Simulation summary

## LiF (space group Fm-3m), (2 1 0) surface, optimized 1×1 slab, 16.1 Å thick, cut between layers with spacing d = 0.89 Å, Li + F termination at both top and bottom
r²SCAN results
remark: may be a surface state
ionization energy from the highest occupied level: 8.12 eV